BaFH (F-43m) by PET-OMat-S (machine-learned potential) (remark: without LO-TO splitting) => highest zone-center phonon frequency 702 cm⁻¹